DFT results

Q: What does LAK on r2SCAN geometries give for an O atom (bonded to 1 In, 2 Ga and 1 Zn at 1.88 to 2.13 Å) in amorphous 2:3:1 indium-gallium-zinc oxide (pristine, quenched model 5) (remark: such values missed their lab check; a learned potential made the glass)?
A: The ¹⁷O quadrupolar coupling constant C_Q is -2.06 MHz.

Task: estimate the HSE06 on r2SCAN geometries result for an O atom (bonded to 1 In and 2 Ga; 3.73 Å from the defect) at an O vacancy (charge +2; the missing O was bonded to 1 In and 2 Ga; nearest metals Ga at 2.1 Å, Ga at 2.3 Å, In at 3.2 Å, In at 3.4 Å and Ga at 3.5 Å) in amorphous 1:2:1 indium-gallium-zinc oxide (remark: such values missed their lab check; a learned potential made the glass; the structure isn't a minimum in HSE06; includes a lasting rearrangement of the glass).
Answer: ¹⁷O quadrupolar coupling constant C_Q 4.87 MHz

Task: estimate the r2SCAN with semicore states result for an O atom (bonded to 1 In and 3 Zn at 1.95 to 2.39 Å) in amorphous 2:1:3 indium-gallium-zinc oxide (pristine, quenched model 3) (remark: such values missed their lab check; a learned potential made the glass).
Answer: ¹⁷O quadrupolar coupling constant C_Q -2.27 MHz

Task: estimate the LAK on r2SCAN geometries result for an O atom (bonded to 3 Ga at 1.86 to 1.92 Å) (the higher in coupling of 2 such) in amorphous Ga-Zn oxide (Ga:Zn = 5:1) (defect-free, quenched sample 3) (remark: such values missed their lab check; a learned potential made the glass).
Answer: ¹⁷O quadrupolar coupling constant C_Q 4.94 MHz

Task: estimate the r2SCAN with semicore states result for an O atom (bonded to 4 Zn at 1.91 to 2.05 Å) in gallium zinc oxide (amorphous, 1 Ga per 5 Zn) (pristine, quenched model 7) (remark: such values missed their lab check; a learned potential made the glass).
Answer: ¹⁷O quadrupolar coupling constant C_Q -2.14 MHz

Task: estimate the LAK on r2SCAN geometries result for an O atom (bonded to 1 In and 3 Zn; 3.44 Å from the defect) at interstitial H (charge -1; as H on metal; nearest metals Zn at 1.7 Å, Zn at 1.7 Å, Ga at 2.9 Å, Zn at 3.1 Å and Ga at 3.4 Å) in amorphous In-Ga-Zn oxide (In:Ga:Zn = 1:3:6) (remark: such values missed their lab check; a learned potential made the glass; usually not the lowest form at this charge; the sign means little, as η is near 1).
Answer: ¹⁷O quadrupolar coupling constant C_Q 1.53 MHz

Task: estimate the LAK on r2SCAN geometries result for an O atom (bonded to 3 Ga; 2.03 Å from the defect) at interstitial H (charge -1; as a hydroxyl; nearest metals In at 2.6 Å, In at 2.6 Å, Ga at 2.7 Å, In at 2.7 Å and Ga at 3.0 Å) in amorphous 3:2:1 indium-gallium-zinc oxide (remark: such values missed their lab check; a learned potential made the glass; it may ionize in a larger cell; metals trap two of the electrons, and in HSE06 such forms are almost never as stable as charge +1).
Answer: ¹⁷O quadrupolar coupling constant C_Q 4.66 MHz

Q: What does HSE06 on r2SCAN geometries give for an O atom (bonded to 1 In and 2 Ga; 3.09 Å from the defect) at an O vacancy with two H 3.5 and 4.1 Å away (charge 0; as two H on metals; the missing O was bonded to 1 In and 2 Ga; the metals nearest to the vacant site are Ga at 2.0 Å, In at 2.0 Å, Ga at 2.3 Å, In at 3.0 Å and In at 3.5 Å) in amorphous In-Ga oxide (In:Ga = 1:2) (remark: such values missed their lab check; a learned potential made the glass)?
A: The ¹⁷O quadrupolar coupling constant C_Q is 5.38 MHz.

Task: estimate the LAK on r2SCAN geometries result for an O atom (neighbours Zn at 1.92 Å (which has 3 O), Zn at 1.98 Å (4 O), In at 2.15 Å (6 O); 2.23 Å from the defect) at an O vacancy with one H 3.9 Å away (charge -1; as H on metal; the missing O was bonded to 1 In and 3 Zn; the metals nearest to the vacant site are Zn at 1.5 Å, Zn at 1.7 Å, Zn at 1.8 Å, Zn at 2.6 Å and Zn at 2.9 Å) in indium zinc oxide (amorphous, 1 In per 3 Zn) (remark: such values missed their lab check; a learned potential made the glass; metals trap two of the electrons, and in HSE06 such forms are almost never as stable as charge +1).
Answer: ¹⁷O quadrupolar coupling constant C_Q 4.36 MHz and η (EFG) 0.72

Q: What does LAK on r2SCAN geometries give for an O atom (bonded to 1 In and 2 Ga; 3.73 Å from the defect) at an O vacancy with one H 2.2 Å away (charge -1; as H on metal; the missing O was bonded to 3 Ga; the metals nearest to the vacant site are Ga at 1.5 Å, Ga at 1.6 Å, Ga at 2.2 Å, In at 3.2 Å and Ga at 3.4 Å) in indium gallium oxide (amorphous, 1 In per 5 Ga) (remark: such values missed their lab check; a learned potential made the glass; metals trap two of the electrons, and in HSE06 such forms are almost never as stable as charge +1)?
A: The ¹⁷O quadrupolar coupling constant C_Q is 6.39 MHz.

Task: estimate the HSE06 on r2SCAN geometries result for an O atom (bonded to 3 Ga; 2.70 Å from the defect) at an O vacancy holding one H (charge -1; as H on metal; the missing O was bonded to 3 Ga; nearest metals Ga at 1.7 Å, Ga at 1.9 Å, Ga at 2.1 Å, Ga at 3.1 Å and Ga at 3.3 Å) in amorphous Ga2O3 (remark: such values missed their lab check; a learned potential made the glass; metals trap two of the electrons; includes a lasting rearrangement of the glass).
Answer: ¹⁷O quadrupolar coupling constant C_Q 6.22 MHz

Q: What does LAK on r2SCAN geometries give for an O atom (bonded to 4 Zn; 2.72 Å from the defect) at an O vacancy (charge +2; the missing O was bonded to 4 Zn; nearest metals Zn at 1.7 Å, Zn at 2.4 Å, Zn at 2.7 Å, Zn at 2.9 Å and In at 3.1 Å) in indium zinc oxide (amorphous, 1 In per 5 Zn) (remark: such values missed their lab check; a learned potential made the glass; includes a lasting rearrangement of the glass)?
A: The ¹⁷O quadrupolar coupling constant C_Q is -2.29 MHz.

Q: What does r2SCAN give for an O atom (bonded to 4 In; 3.53 Å from the defect) at an O vacancy (charge +2; the missing O was bonded to 2 In and 1 Ga; nearest metals Ga at 2.3 Å, In at 2.5 Å, In at 2.5 Å, Ga at 2.6 Å and In at 2.9 Å) in amorphous In-Ga oxide (In:Ga = 3:1) (remark: such values missed their lab check; a learned potential made the glass)?
A: The ¹⁷O quadrupolar coupling constant C_Q is 3.09 MHz and the η (EFG) is 0.61.

Q: What does LAK on r2SCAN geometries give for an O atom (bonded to 2 In and 2 Zn at 1.96 to 2.58 Å) in indium zinc oxide (amorphous, 2 In per 1 Zn) (pristine, quenched model 8) (remark: such values missed their lab check; a learned potential made the glass)?
A: The ¹⁷O quadrupolar coupling constant C_Q is 2.49 MHz.

Q: What does HSE06 on r2SCAN geometries give for an O atom (bonded to 3 In and 1 Zn; 2.80 Å from the defect) at interstitial H (charge +1; as a hydroxyl; nearest metals Zn at 2.3 Å, Zn at 2.3 Å, Zn at 2.6 Å, In at 2.6 Å and In at 2.8 Å) in indium zinc oxide (amorphous, 1 In per 1 Zn) (remark: such values missed their lab check; a learned potential made the glass)?
A: The ¹⁷O quadrupolar coupling constant C_Q is -3.63 MHz.

Q: What does r2SCAN give for an O atom (bonded to 1 In, 1 Ga and 2 Zn; 3.80 Å from the defect) at an O vacancy (charge 0; the missing O was bonded to 2 In and 1 Ga; nearest metals In at 1.4 Å, In at 2.3 Å, Ga at 2.4 Å, In at 3.1 Å and Zn at 3.2 Å) in amorphous InGaZnO4 generated with a cooling rate of 3 K/ps (remark: such values missed their lab check; a learned potential made the glass; the sign means little, as η is near 1)?
A: The ¹⁷O quadrupolar coupling constant C_Q is 3.58 MHz and the η (EFG) is 0.93.